| compound | symmetry | theory | remark | result |
|---|---|---|---|---|
| elpasolite cesium silver bismuth chloride | - | M05-2X | - | calculated minimum direct energy gap 6.561 eV |
| Hf6RhSn2 | P-62m | r²SCAN+rVV10 | doubtful: it includes the strain energy of another functional's geometry | formation energy -0.51 eV atom⁻¹ |